Calculated properties

| Formula | Space group | System | Functional | Work function φ [eV] |
|---|---|---|---|---|
| tantalum zinc gallium carbide (Ta₄ZnGaC₂) | P-6m2 | (11-20) surface plane, 7.7 Å slab | r²SCAN | 3.8 |
| (10-10) Sc₃AsS₂ surface | P-3m1 | 6.4 Å slab | v2-sregTM | 3.8 |